At the r2SCAN meta-GGA level, La3Al2O7 (space group I4/mmm) shows a shear modulus of 107 GPa and an elastic modulus of 271 GPa. At the r²SCAN+rVV10 level, In4SbAsP2 (space group Pc) shows a shear modulus of 29 GPa and an elastic modulus of 74 GPa. At the r2SCAN meta-GGA level, LaAl2N3 (space group Cmc21) shows a shear modulus of 74 GPa and an elastic modulus of 192 GPa. At the r2SCAN meta-GGA level, full-Heusler Pd<sub>2</sub>SnY shows a shear modulus of 21 GPa and an elastic modulus of 58 GPa.